Computed values

Task: estimate the DFT-r2SCAN result for NaMn2O4 in Imma.
Answer: largest atomic moment 3.27 μB, magnetisation 0.00 T and lead of parallel spins over the best other order -21 meV per magnetic atom

Q: What does DFT-r2SCAN give for VRuP in Pnma, no. 62?
A: The largest atomic moment is 1.60 μB, the magnetisation is 0.00 T, the size of the spin polarisation at Fermi level is 0.0 % and the lead of parallel spins over the best other order is -80 meV per magnetic atom.